Computed values

At the rev-vdW-DF2 level, Pd<sub>15</sub>P<sub>2</sub> (No. 148) shows a minimum Pd-Pd distance of 2.667 angstrom and a shortest phosphorus-palladium distance of 2.263 angstrom.
According to rev-vdW-DF2, PdP2 (C2/c) has a minimum Pd-Pd distance of 3.123 angstrom, a minimum P-P distance of 2.227 angstrom and a shortest phosphorus-palladium distance of 2.353 angstrom.